{"formula": "Mg4Y3Cu2", "case": "(001)-oriented film, ca. 8 Å thick, in the ordered crystal's own setting, outermost Y sites occupied by Lu", "xc": "r2SCAN", "workfunction [eV]": 3.33}
{"formula": "kesterite Cu2ZnSnSe4", "sg": "I-4", "case": "As_Sn defect, 1 out of 5", "xc": "MS1", "remark": "doubtful: the moment doesn't fit the electron count, so bands are partly filled on this k-mesh", "computed HOMO-LUMO energy gap ΔEHL [eV]": 0.000}